Simulation summary

Re grain-boundary diffusion in fcc Rh along the Σ5 (210)[001] symmetric tilt boundary by r2SCAN meta-GGA (remark: this method missed its lab check) => ΔE$_{sub}$ of Re relative to the most stable Re state there 0.00 eV, relative energy of the substitutional Re–vacancy pair on Rh sites, referenced to the most stable Re state there 1.11 eV, ΔE$_{int}$ for Re (interstitial or interstitialcy, relative to the most stable Re state there) 1.22 eV